## trigonal Ga2Cr2Se5 (space group P-3m1, No. 164)
LDA results
bulk modulus: 41 GPa

## hexagonal YbRbSe2 (space group P63/mmc, No. 194)
r2SCAN results
bulk modulus: 41 GPa

## orthorhombic ordered In0.8Al0.2P0.4Sb0.6 (space group Imm2, No. 44)
PBEsol results
bulk modulus: 53 GPa

## Hf2RuNiBi2 (space group I-42d)
SevenNet-0 (machine-learned potential) results
bulk modulus: 125 GPa

## Ta7In (space group Cmmm)
PET-OMat-S (machine-learned potential) results
bulk modulus: 164 GPa

## tetragonal strontium fluoride (SrF2) (space group P4/nmm, No. 129)
PBEsol results
bulk modulus: 66 GPa
lab value: SrF2 (Fm-3m): bulk modulus = 71.4 GPa (adiabatic)

## tetragonal TiRu4W3 (space group I4/mmm, No. 139)
PET-OMat-S (machine-learned potential) results
bulk modulus: 265 GPa

## rhombohedral Pt4GeTe5 (space group R-3m, No. 166)
PET-OMat-S (machine-learned potential) results
bulk modulus: 90 GPa

## tetragonal Ag3Ni4W (space group I4/mmm, No. 139)
PBEsol results
bulk modulus: 183 GPa

## A15 niobium
PBEsol results
bulk modulus: 177 GPa
lab value: Nb (bcc, Im-3m): bulk modulus = 168 GPa

## Al13C2 (space group R-3m)
HISS results
bulk modulus: 75 GPa

## tetragonal Cu2CoSc3 (space group P4/mmm, No. 123)
PET-OMat-S (machine-learned potential) results
bulk modulus: 97 GPa

## hexagonal Ga3CoSc3Ge2 (space group P-62m, No. 189)
MACE-MPA-0 (machine-learned potential) results
bulk modulus: 99 GPa

## Mn2Rh3Ge (space group P63/mmc)
PET-OMat-S (machine-learned potential) results
remark: not the ground state
bulk modulus: 154 GPa

## tetragonal NiFr2H4 (space group I4/mmm, No. 139)
PET-MAD-S 1.6 (machine-learned potential) results
bulk modulus: 13 GPa

## tetragonal AuEuP (space group I-4m2, No. 119)
PBEsol results
bulk modulus: 85 GPa

## monoclinic Sn4Ge2Se3Te3 (space group P2/m, No. 10)
PET-MAD-S 1.6 (machine-learned potential) results
bulk modulus: 45 GPa

## cubic PbLu3C (space group Pm-3m, No. 221), lattice fixed to that of Lu3SnC
PBEsol results
bulk modulus: 99 GPa

## YGaSnSi (space group P4/mmm)
HSE06 results
bulk modulus: 71 GPa

## FeCo4Ni (space group P6/mmm)
PET-OMat-S (machine-learned potential) results
bulk modulus: 183 GPa

## MgSc2SiN4 (space group I-42m), on the lattice of MgGa2SiN4
r2SCAN results
bulk modulus: 241 GPa

## hexagonal PtAu5 (space group P-62m, No. 189)
EAM (force field) results
bulk modulus: 167 GPa

## cubic perovskite NbBaO3 (space group Pm-3m, No. 221)
PBEsol results
bulk modulus: 187 GPa

## rhombohedral FeIn2BiO6 (space group R3, No. 146)
MACE-MPA-0 (machine-learned potential) results
remark: not the ground state
bulk modulus: 144 GPa

## BiSb5Te9 (space group P3m1)
BEEF-vdW results
bulk modulus: 22 GPa

## tetragonal SnMg2Te4 (space group I-42m, No. 121)
HSE06 results
bulk modulus: 20 GPa

## Ti2MoRh (space group Pm-3m)
MACE-MPA-0 (machine-learned potential) results
bulk modulus: 182 GPa

## monoclinic ordered Li0.5Na0.5BiSe2 (space group P2/m, No. 10)
PBEsol results
bulk modulus: 39 GPa

## triclinic NiAlMo8Ti2 (space group P-1, No. 2)
EAM (force field) results
bulk modulus: 180 GPa

## trigonal In2TaZr3C2 (space group P3m1, No. 156)
PBEsol results
bulk modulus: 138 GPa

## tetragonal Ta4BC (space group P4/mbm, No. 127)
r2SCAN results
bulk modulus: 268 GPa

## CoNi4Ag3 (space group P4mm)
EAM (force field) results
bulk modulus: 121 GPa